Computed values

We ran r2SCAN on Gd2Co7-type Ni₇La₂ and found that its calculated bandgap energy is 0.0 eV. When Sr8As5Cl (I-4) is calculated with r2SCAN+rVV10, the calculated bandgap energy is 1.6 eV. We ran HSE06 on orthorhombic Fe₂CaO₄ (Cmcm) and found that its calculated bandgap energy is 3.0 eV. Measurements on Fe2CaO4 (Pnma) find a band gap of 1.9 eV (p-type). When monoclinic BaCrP₂O₈ (C2/m) is calculated with HSE06, the calculated bandgap energy is 1.8 eV.